Crystal; System; Functional; Effective coordination number of Ti; Mean bond length of Ti [Å]; Effective coordination number of Hf; Mean bond length of Hf [Å]; Effective coordination number of O; Mean bond length of O [Å]
HfO2 (Pbcn, SG 60) with titanium at 6.25% of cation sites; ε_xx = ε_yy = +1% referred to the polar phase's (001) plane, this phase's own lowest-energy orientation, one SQS realization, Hf30Ti2O64; r2SCAN+rVV10; 5.7; 1.992; 5.9; 2.099; 2.9; 2.091